## rhombohedral Cs5AuBi2 in R-3m, #166
r2SCAN+rVV10 results
density of states effective mass for electrons: 0.20 m0
effective DOS Nc (T = 300 K): 2.3e+18 per cm³
energy separation to the next conduction band: 0.63 eV
mh: 0.89 m0
hole DOS effective mass: 1.9 m0
valence-band effective DOS at room temperature: 6.5e+19 per cm³

## hexagonal Pt2HfGa in P63/mmc, #194
DFT-r2SCAN results
real dielectric function ε1(633 nm): 5.9
absorptive part ε2 of the complex permittivity for 633 nm light: 11